First-principles data

| crystal | space group | functional | remark | result |
|---|---|---|---|---|
| rhombohedral NaAg₂ScCl₆ | R3, no. 146 | r²SCAN+SOC | doubtful | directional harmonic mean hole mass ⟨1/m_h*⟩⁻¹ 3.466 m_e |
| orthorhombic SrCa₂SSe₂ | Immm, no. 71 | PBEsol | - | directional harmonic mean hole mass ⟨1/m_h*⟩⁻¹ 0.445 m_e; Hill shear modulus 34.23 GPa; E_Hill 84.28 GPa; Poisson's ratio (Voigt–Reuss–Hill average) 0.231; v_L (polycrystal) 5.042 km s⁻¹ |